Computed values

1. trigonal VWCO in P3m1, no. 156: DFT-PBEsol volume 11.3 Å³/atom